formula	symmetry	case	theory	result
rhombohedral Ge7Si3	R3m, rhombohedral	-	PET-MAD-S 1.6 (machine-learned potential)	volume 22.0 Å³/atom
δ3-molybdenum mononitride	-	ε = +3.6% along [0001], all other strain components zero	PBE	density of states within about 0.4 eV of the Fermi level 0.439 states/eV per atom
tetragonal BrCs3I2	I4/mmm, tetragonal	(001) in-plane biaxial strain of -0.75%	r2SCAN	volume 55.2 Å³/atom
FeCo2PtNi4	P-4m2	-	MACE-MPA-0 (machine-learned potential)	formation energy -0.05 eV/atom